Computed values

We ran r²SCAN+SOC on the Sb_Te defect (site 1 of 2) in Zr3SSe3Te2 (space group P3m1, trigonal) (1 in 8) (remark: doubtful: it includes the strain energy of another functional's geometry) and found that its energy of substitution is 1.49 eV.
When the Sb_Pt defect (6-fold site) in Pt3Se4 (space group I41/amd, tetragonal) (1 in 12) is calculated with HSE06, the energy of substitution is 1.56 eV.
We ran MACE-MPA-0 (machine-learned potential) on the Ga_Au defect in AuPtRhTi (space group I-4m2, tetragonal) (1 in 8) and found that its energy of substitution is -1.29 eV.
We ran BEEF-vdW on the Ag_Cu defect in Cu2SiTe4 (space group P-42m, tetragonal) (1 in 8) (remark: doubtful: it includes the strain energy of another functional's geometry) and found that its energy of substitution is 0.20 eV.
We ran mBEEF on the Se_Te defect in K2TeBr4I2 (space group I4/m, tetragonal) (1 in 4) (remark: doubtful: it includes the strain energy of another functional's geometry) and found that its energy of substitution is 1.52 eV.
We ran SevenNet-l3i5 (machine-learned potential) on Cr substituting for Ti in Ti2AlC MAX phase (space group P63/mmc) (1 in 16) and found that its energy of substitution is 1.14 eV.
When the Sb_Ge defect (site 4 of 4) in Sn5Ge7 (space group P-4m2, tetragonal) (1 in 14) is calculated with r²SCAN, the energy of substitution is 0.50 eV.
When Ga substituting for Si (next to 4 C) in Sn2Si3C2Ge3 (space group I-4m2) (1 in 15) is calculated with BEEF-vdW (remark: doubtful: it includes the strain energy of another functional's geometry), the energy of substitution is -1.07 eV.
We ran r²SCAN on the In_Mg defect (site 1 of 2) in ordered Mg0.25Cd0.5Zn0.25O (space group Cm, monoclinic) (1 in 4) and found that its energy of substitution is 2.51 eV.
When the Ag_Co defect in cubic Laves phase Co2Ti (1 in 16) is calculated with r²SCAN, the energy of substitution is 1.85 eV.
We ran PBEsol on the Cd_Al defect in CsCl-type AlPd (1 in 16) and found that its energy of substitution is 0.93 eV.
When the Lu_Y defect in CuPt2Y (space group I4/mmm, tetragonal) (1 in 8) is calculated with PBEsol, the energy of substitution is -0.22 eV.